Calculated properties

1. Zr2Ag3 [I4/mmm], (110) surface, 9.5 Å film: r2SCAN surface energy σ 1.50 J/m^2